Task: estimate the ωB97X-D3(BJ) result for gaseous Sc(OEt)3⁻ (doublet, anion of: triethoxoscandium).
Answer: distance from the scandium centre to a ligand oxygen atom 1.932 Å and bond angle ∠(O–Sc–O) 109 °